Calculations on the reaction O-H* + O-Mg(C5H5)* → (O)2Mg* + CpH (later ligand exchange; following O-H* + MgCp2 → O-Mg(C5H5)* + CpH; the grafted Mg is bonded to one O and one OH of the surface) on amorphous SiO2 with an areal OH density of 4.1 groups/nm² (1.45 nm² simulation cell) with r2SCAN+rVV10 (remark: one patch of a glass that a learned potential made) yield a TS distance between the H and C atoms that become bonded of 1.35 angstrom, a TS bond length of the O–H bond that is cleaved of 1.32 angstrom, a length of the shortest of 5 scissile Mg–C bonds in the TS geometry of 2.37 angstrom, a TS bond length r(Mg–C), longest of 5 bonds broken in the reaction of 2.76 angstrom and a minimum possible magnitude of the imaginary frequency at the saddle point of 997 cm^-1.